DFT results

When the I interstitial in cubic Mo (space group Im-3m, No. 229) (under 1 bar each of HI and H2, if no compound forms) is calculated with RPBE on rescaled r2SCAN geometries (remark: not checked against measurements; the small cell strains the interstitial, raising its energy), the log₁₀ solubility of I (I/host atomic ratio) at 100 °C is -149.8, the log₁₀ solubility of I (I/host atomic ratio) at 400 °C is -85.2 and the log₁₀ solubility of I (I/host atomic ratio) at 800 °C is -55.1.